First-principles data

formula	space group	case	theory	density of states within about 0.4 eV of the Fermi level [states/eV per atom]
CaCu₂Al₂	I4/mmm, #139	Ga incorporated on the Al sublattice (GaAl), 1 in every 10 substituted	r2SCAN	0.460